- Si in place of one Ir atom 0.7 Å below the stepped Ir(211) surface: r2SCAN+rVV10 on rescaled rev-vdW-DF2 geometries (remark: the same calculation in rev-vdW-DF2 missed its lab check on pure metals) E_f(Si_Ir) with respect to solid Si and Ir -1.57 eV, segregation energy E_seg with respect to the same type of site at a depth of 4.6 Å (negative if this site is favoured) -1.27 eV
- Ti incorporated at one Si lattice site lying 4.2 Å under the mixed Ru/Si termination of CsCl-type RuSi(110): r2SCAN+rVV10 on rescaled rev-vdW-DF2 geometries (remark: the same calculation in rev-vdW-DF2 missed its lab check on pure metals) E_f(Ti_Si) with respect to solid Ti and Si -1.09 eV
- single magnesium atom substituted into the rhodium lattice 4.0 Å beneath the (110) face: r2SCAN+rVV10 on rescaled rev-vdW-DF2 geometries (remark: the same calculation in rev-vdW-DF2 missed its lab check on pure metals) E_f(Mg_Rh) with respect to solid Mg and Rh -0.89 eV, segregation energy E_seg with respect to the same type of site at a depth of 5.2 Å (negative if this site is favoured) -0.06 eV
- single indium atom substituted into the palladium lattice 4.5 Å beneath the (111) face: BEEF-vdW on rescaled rev-vdW-DF2 geometries (remark: the same calculation in rev-vdW-DF2 missed its lab check on pure metals) substitution energy of In for Pd (In referenced to gas-phase InH3 minus 3/2 H2, Pd to solid Pd) -4.00 eV
- S in place of one Al atom in the top plane of the Al-terminated γ-TiAl(110) surface, indices of the four-atom cell: BEEF-vdW on rescaled rev-vdW-DF2 geometries (remark: the same calculation in rev-vdW-DF2 missed its lab check on pure metals) substitutional formation energy E_f (μ_S from gaseous H2S minus H2, μ_Al from bulk solid Al) -1.33 eV, segregation energy E_seg with respect to the same type of site at a depth of 5.5 Å (negative if this site is favoured) -1.86 eV
- substitutional Sn at the Ti site 4.7 Å below the Si-terminated C54-TiSi2(111) surface, crystal axes a, b, c in order of increasing length: rev-vdW-DF2 (remark: this method missed its lab check on pure metals; the clean surface is partly reconstructed) E_sub (Sn replacing Ti, solid α-Sn and solid Ti references) 4.57 eV
- B_Sc defect 4.9 Å beneath the Al/Sc-terminated (111) surface of Al3Sc, relaxed B position: off-site: BEEF-vdW on rescaled rev-vdW-DF2 geometries (remark: the same calculation in rev-vdW-DF2 missed its lab check on pure metals) substitution energy of B for Sc (B referenced to gas-phase BH3 minus 3/2 H2, Sc to solid Sc) 3.00 eV
- Si-terminated NbSi2(10-12) with one Si atom in the surface plane replaced by Ag: rev-vdW-DF2 (remark: this method missed its lab check on pure metals) E_f(Ag_Si) with respect to solid Ag and Si 1.43 eV, segregation energy E_seg with respect to the same type of site at a depth of 4.1 Å (negative if this site is favoured) -0.95 eV
- Rh substituted at the Ti position in non-crystalline TiB2, averaged over the different sites: PBEsol on r2SCAN geometries (remark: not checked against measurements; a learned potential made the glass) substitution energy with bulk Rh and bulk Ti as reference states 1.15 eV
- C_Si defect 3.8 Å beneath the Co/Si-terminated (110) surface of CoSi2: r2SCAN+rVV10 on rescaled rev-vdW-DF2 geometries (remark: the same calculation in rev-vdW-DF2 missed its lab check on pure metals) energy cost of replacing one silicon atom by carbon, relative to gaseous CH4 less 2 H2 and to solid silicon 4.10 eV
- Al substituted at the Ta position in non-crystalline Ta39Al14N47, averaged over the different sites: r2SCAN (remark: not checked against measurements; a learned potential made the glass) substitution energy with bulk Al and bulk Ta as reference states 0.78 eV
- Si in place of one Rh atom 0.8 Å below the Si-terminated MnP-type RhSi(011) surface, c > a > b cell setting: BEEF-vdW on rescaled rev-vdW-DF2 geometries (remark: the same calculation in rev-vdW-DF2 missed its lab check on pure metals; metastable, as a structure with a displaced host atom lies lower) E_f(Si_Rh) with respect to solid Si and Rh 2.02 eV
- one B atom filling a single Ni vacancy 0.1 Å beneath the Ni/Si-terminated (010) facet of NiSi, c > a > b cell setting: RPBE on rescaled rev-vdW-DF2 geometries (remark: the same calculation in rev-vdW-DF2 missed its lab check on pure metals) substitution energy of B for Ni (B referenced to gas-phase BH3 minus 3/2 H2, Ni to ferromagnetic bulk Ni) 0.75 eV, segregation energy E_seg with respect to the same type of site at a depth of 5.0 Å (negative if this site is favoured) -1.25 eV
- single fluorine atom substituted into the tungsten lattice 4.6 Å beneath the (100) face, relaxed F position: off-site: rev-vdW-DF2 (remark: this method missed its lab check on pure metals) reaction energy for substituting F for W, consuming HF(g) and yielding ½ H2(g) and W(s) 4.95 eV
- S in place of one Ru atom 3.9 Å below the stepped Ru(10-15) surface: rev-vdW-DF2 (remark: this method missed its lab check on pure metals) substitutional formation energy E_f (μ_S from gaseous H2S minus H2, μ_Ru from bulk solid Ru) 1.72 eV
- Al-terminated Al3Ta(110) with one Al atom in the surface plane replaced by Zn: r2SCAN+rVV10 on rescaled rev-vdW-DF2 geometries (remark: the same calculation in rev-vdW-DF2 missed its lab check on pure metals) E_f(Zn_Al) with respect to solid Zn and Al 0.23 eV, segregation energy E_seg with respect to the same type of site at a depth of 5.3 Å (negative if this site is favoured) -0.23 eV